Within PET-MAD-S 1.6 (machine-learned potential), Cu3SrBa2As3 (R32) is found to have a transverse wave speed c_T in a polycrystalline solid of 2.446 km/s and a Debye characteristic temperature from elastic data of 278.6 K.
The (110) surface of ScTiCo2 (Fm-3m) (6.4 Å film) was studied in DFT (LDA), where its work function Φ equals 3.7 eV.
Within DFT-PBEsol, a (100)-oriented Rb2PBr5 surface (I4mm) (d_slab = 19.3 Å) is found to have a surface energy of 0.1 J m⁻².
Within DFT-PBEsol, a Sr substitutional on K in ordered K0.5Na0.5RuO3 (C2/c) (site fraction 1/4) (remark: not the ground state) is found to have a largest local magnetic moment (spin contribution) of 0.422 Bohr magnetons.
a (010)-oriented RuLaSi2 surface (P21/m) (d_slab = 8.2 Å) was studied in HISS+SOC, where its N(E) within ~0.2 eV of E_F equals 0.284 states/eV per atom.
Within optB88-vdW, TiMo2TaSi4 (Pmm2) is found to have a N(E) within ~0.4 eV of E_F of 0.501 states/eV per atom.
Within MACE-MPA-0 (machine-learned potential), Ni8Co2MnFe (P-31m) is found to have a ΔE_f of 0.0 eV per atom.
A Sb substitutional on Ge (next to 1 S and 2 Se) in Ge7S3SeTe3 (P1) (site fraction 1/14) was studied in DFT (r2SCAN), where its computed highest occupied to lowest unoccupied eigenvalue gap equals 0.000 eV.
a (11-20)-oriented Mg3N2 surface (R-3c) (d_slab = 8.1 Å) was studied in sX-LDA, where its computed bandgap equals 0.9 eV. In experiments on bulk Mg3N2 (anti-bixbyite, Ia-3), the band gap is 2.8 eV.
Within DFT (r2SCAN), WZnO4 (P2/c) (remark: doubtful) is found to have a direction-averaged hole mass m_h (harmonic mean) of 1.617 m₀.
Within PET-MAD-S 1.6 (machine-learned potential), a (100)-oriented Zn2Rh2Y surface (P4/mbm) (d_slab = 14.4 Å) is found to have a surface energy of 1.8 J m⁻².
Within HSEsol, Pd2Ca5Ge (Fmmm) is found to have a N(E) within ~0.4 eV of E_F of 0.434 states/eV per atom.
Within PET-OMat-S (machine-learned potential), ordered Nb2MoSi1.5Ge0.5 (Amm2) is found to have a ΔE_f of -0.5 eV per atom.
Within DFT-PBEsol, a (110)-oriented CaSr2BN3 surface (P4/mmm) (d_slab = 5.2 Å) is found to have a computed bandgap of 1.1 eV.
The neutral Pt vacancy (site 1 of 4) in Cu3Pt2 (Pm) (30-atom supercell) was studied in BEEF-vdW, where its N(E) within ~0.4 eV of E_F equals 0.524 states/eV per atom.
Within DFT (r2SCAN), As substituting for O (site 1 of 4) in SrAl4O7 (C2/c) (1 in 28) is found to have a ΔE_sub of 7.9 eV.
A Ge substitutional on Al (site 2 of 2) in Al2FeMn (I-4m2) (site fraction 1/18) was studied in DFT-PBEsol, where its ΔE_sub equals 0.1 eV.
Within GAM, an In substitutional on Sn (site 2 of 2) in Sn2CuSb3 (Cc) (site fraction 1/12) is found to have a N(E) within ~0.4 eV of E_F of 0.197 states/eV per atom.
A W substitutional on Zn (site 1 of 2) in 4H-ZnS (site fraction 1/16) was studied in r²SCAN+SOC, where its computed largest E_g near the Fermi energy equals 1.933 eV and its computed highest occupied to lowest unoccupied eigenvalue gap equals 0.384 eV. In the lab, undoped ZnS (4H, P63mc) shows a band gap of 3.85 eV.
A (11-20)-oriented film of LaSr2Te3 (around 9 Å thick, {110} surface in the parent cubic setting) was studied in DFT-PBEsol, where its work function Φ equals 2.9 eV.
ordered Cd0.6Hg0.4S0.8Te0.2 (Imm2) was studied in hybrid DFT (HSE06), where its computed largest E_g near the Fermi energy equals 0.699 eV and its computed highest occupied to lowest unoccupied eigenvalue gap equals 0.699 eV.
A neutral Ca self-interstitial in CoCa5O6 (C2/m) (36-atom supercell) was studied in r²SCAN+rVV10, where its total magnetization of the cell equals 7 Bohr magnetons and its largest local magnetic moment (spin contribution) equals 2.622 Bohr magnetons.
Within MACE-MPA-0 (machine-learned potential), NbTiHf2N4 (R3m) is found to have a mean atomic volume of 11 Å3/atom.
HgSb2Se2Cl2 (C2/m) was studied in DFT-PBEsol, where its Debye characteristic temperature from elastic data equals 133.9 K.